Simulation summary

orthorhombic TiSi₂ (Fddd, #70), vacancy-mediated La diffusion, Si-site substitutional–vacancy pair, vacancy also on the Si site, a shortest and c longest axis
functional: optB86b-vdW on r2SCAN geometries
remark: not checked against measurements; may not be converged with the cell's size
solute-vacancy binding energy (positive if they attract): 1.86 eV

zincite (ZnO), Mo at the Zn position, charge state +4, free-carrier scattering neglected, defect concentration 1 × 10²⁰ cm⁻³, directionally averaged
functional: r2SCAN + T-matrix and Boltzmann transport
remark: this method missed its lab check on dopants that give free carriers; the defect's scattering is probably a little low; the change in the bonds probably reaches beyond the atoms calculated; rough, as a distortion around the defect is nearly unstable
lattice thermal conductivity at 300 K (with only the defect's force-constant change): 17.7 W/(m K)